First-principles data

OsAl$_2$ (110) (I4/mmm) grown on GaAs (111)B (F$\bar{4}$3m) by r2SCAN+rVV10 → work of separation 1.91 J/m², shortest distance across 2.57 Å, interface dipole -0.651 eV